DFT (PBEsol) predicts that neutral Te on the Mn site (Te_Mn) (next to 6 Te) in Mn3SeTe2 (#164) (supercell of 24 atoms) has an electronic density of states near the Fermi level (within about 0.4 eV) of 0.761 states/eV per atom, a spin polarisation in the vicinity of the Fermi level of -35.82 %, a total spin moment ms of the cell of 44.5 μB and a largest single-site spin moment (m_max) of 3.818 μB.